{"compound": "KMgCuTe2", "space_group": "P2/c", "method": "GGA-PBEsol", "remark": "doubtful", "harmonic mean of the directional hole effective masses [m₀]": 1.064}
{"compound": "BN", "space_group": "F4̄3m, cubic", "system": "-1% isotropic strain within the (111) plane", "method": "LDA", "strain energy [meV atom⁻¹]": 4.056, "mean in-plane normal stress in the tension-positive convention [GPa]": -11.41}